Calculated properties

[hybrid DFT (HSE06)] AlN, nearest-neighbor Si_Al–Ti_Al pair, lowest-energy structure taken separately for each charge (remark: a charge isn't stable at this strain; not checked against measurements): change in defect formation energy at +2% biaxial strain in the (001) plane for charge state -1, with the Fermi level at the VBM = -546 meV